* reaction of F⁻ with the Si(SiH$_{3}$)$_{3}$–Br cluster model of halogen-etched Si that breaks the Si–Br bond in water, without additional explicit water molecules, etchant 1 mol L⁻¹, direct path (no adduct): DLPNO-CCSD(T)/CBS//B3LYP-D4 plus ωB97M-V/SMD solvation (remark: this method missed its lab check; no saddle was found, so a constrained structure stands in for it; with so few waters the separated reactants lie too high, so the etchant seems too reactive) activation free energy with respect to the isolated reactants at 25 °C (Si–F formation with Si–Br scission) 21.6 kJ/mol